B1 N1 Sb3 (P321, no. 150), wavelength: 633, thickness: 10 by DFT (r2SCAN) => mean absorption cross section per unit volume of a small sphere in water at wavelengths from 400 to 700 nm 13.5 μm² per μm³, mean absorption cross section per unit volume of a small sphere in water at wavelengths from 700 to 1350 nm 3.1 μm² per μm³, ⟨ε$_2$^inter⟩ (λ = 800–2500 nm) 73.0